DFT results

Compound, Space group, Case, Theory, Remark, ΔE_sub [eV]
zirconium osmium arsenide ZrOsAs, #157, "P_{As} center (next to 6 Os and 3 Zr), 1 in 9", DFT-r2SCAN, -, -0.99
francium lutetium silver bromide Fr₂LuAgBr₆, #139, "Cl_{Br} center, 1 in 18", r²SCAN+D4, -, -0.36
hafnium titanium indium carbide Hf₂TiInC, #10, "Pb_{In} center, 1 in 6", PET-OMat-S (machine-learned potential), -, 0.72
ordered W₀.₈₇₅Mo₀.₁₂₅, #166, "Nb_{Mo} center, 1 in 4", PET-OMAD-S (machine-learned potential), -, -0.19
TiIrCoAl, F-43m, "Cu substituting for Ir, 1 in 8", BEEF-vdW, doubtful: it includes the strain energy of another functional's geometry, 1.80
silver tin selenide Ag₄Sn₂Se₅, #12, "Sb_{Sn} center, 1 in 6", DFT-PBEsol, -, 0.46
ZrKSe₂F, #11, "I_{Se} center (5-fold site), 1 in 16", PET-OMAD-S (machine-learned potential), -, 0.11
hafnium titanium molybdenum silicide HfTi₄Mo₃Si₈, #25, "In_{Si} center (site 2 of 4), 1 in 16", PET-OMat-S (machine-learned potential), -, 1.18
CsCl-type ruthenium monosilicide, -, "Nb_{Si} center, 1 in 16", DFT-r2SCAN, doubtful, 1.04
hafnium zinc nitride Hf₄ZnN₃, #194, "Cd_{Zn} center, 1 in 6", DFT-PBEsol, -, 0.18
Hf-Ag-Cu compound Hf₂AgCu, #99, "Zn_{Ag} center, 1 in 8", optB88-vdW, doubtful: it includes the strain energy of another functional's geometry, -0.08
hafnium tin selenide HfSn₂Se₆, #148, "Te_{Se} center, 1 in 24", optB88-vdW, doubtful: it includes the strain energy of another functional's geometry, 0.32